Simulation summary

According to rev-vdW-DF2, a (110)-oriented film of Ca₅GeZn₄ (about 10 Å thick (on the ordered crystal's own axes), with Sr for the outermost Ca) has an E_vac − EF of 2.78 eV.
At the r2SCAN level, AlNb₂Ta(110) surface (space group P4/mmm, tetragonal) (4.8 Å film) shows an E_vac − EF of 4.78 eV.
According to r²SCAN+D3(BJ), an isolated sheet of ordered ZrSe₀.₇₅Te₁.₂₅ (space group Pm, monoclinic) (1 layer) has an E_vac − EF of 4.96 eV.
At the r2SCAN level, Ba₂Ca₇(101̄0) surface (space group P3̄1m, trigonal) (11.9 Å film) shows an E_vac − EF of 2.53 eV.
According to r2SCAN, a (0001)-oriented film of Co₂Fe₂Ge (about 12 Å thick (on the ordered crystal's own axes), with Mn for the outermost Fe) has an E_vac − EF of 3.89 eV.
At the HSE06 level, the (010) surface of YRh2Bi2 (space group Pmmn) (7.1 Å film) shows an E_vac − EF of 3.87 eV.
According to r2SCAN, AlSc₂Y(110) surface (space group P4mm, tetragonal) (9.4 Å film) has an E_vac − EF of 3.13 eV.
At the PBEsol level, Ni₆Se₂Sn(100) surface (space group I4mm, tetragonal) (5.5 Å film) shows an E_vac − EF of 4.70 eV.
According to vdW-DF2, a (001)-oriented film of Ge₂La₃Ni₃ (about 8 Å thick (on the ordered crystal's own axes)) has an E_vac − EF of 3.41 eV.
According to PBEsol, CaHfIr(100) surface (space group P4/nmm, tetragonal) (11.2 Å film) has an E_vac − EF of 3.35 eV.
According to HSE06, Al₄Cr(100) surface (space group I4/m, tetragonal) (9.7 Å film) (remark: doubtful) has an E_vac − EF of 4.48 eV.
According to vdW-DF-C09, MnO₄Ti(100) surface (space group I4̄m2, tetragonal) (5.6 Å film) has an E_vac − EF of 5.59 eV.
At the HISS level, the (100) surface of Ti5In2Bi (space group I4/mmm) (10.4 Å film) shows an E_vac − EF of 4.20 eV.
At the r²SCAN+SOC level, Al₂CuSe₄(101) surface (space group I4̄2m, tetragonal) (9.5 Å film) shows an E_vac − EF of 5.97 eV.
At the r²SCAN+SOC level, the (11-20) surface of SrIrCuZn (space group R3m) (4.3 Å film) shows an E_vac − EF of 3.71 eV.
According to HSE06, Au₆GeSr(112̄0) surface (space group R3̄m, rhombohedral) (6.9 Å film) (remark: doubtful) has an E_vac − EF of 4.59 eV.
According to HSE06, a (101)-oriented film of Rh₅Zn (about 10 Å thick ({331} on the underlying cubic axes), with Pt for the outermost Rh) has an E_vac − EF of 4.91 eV.
At the HSE06 level, the (11-20) surface of ZrNbAlC (space group P-6m2) (6.3 Å film) shows an E_vac − EF of 3.03 eV.
According to WC, AuBaSn(112̄0) surface (space group P6̄m2, hexagonal) (9.8 Å film) has an E_vac − EF of 3.10 eV.
At the PBEsol level, neutral Mg_Si in a sheet of MgO₆Si₂Sn (30-atom cell) (remark: doubtful) shows an E_vac − EF of 4.50 eV.
According to HSE06, a (110)-oriented film of RuTa₄W (about 9 Å thick, with Co for the outermost Ru) has an E_vac − EF of 4.51 eV.
At the r²SCAN+SOC level, HfMoSi(101̄0) surface (space group P6̄2m, hexagonal) (18.2 Å film) shows an E_vac − EF of 4.10 eV.
At the PBEsol level, Al₂ScSi(100) surface (space group I4̄m2, tetragonal) (9.7 Å film) shows an E_vac − EF of 3.92 eV.
At the GAM level, the (110) surface of Y3Ru2Zn (space group P4/mmm) (9.6 Å film) shows an E_vac − EF of 3.43 eV.